Calculated properties

[DFT (LDA)] CrMnRu2 [C2/m]: net moment = 1.13 μB/atom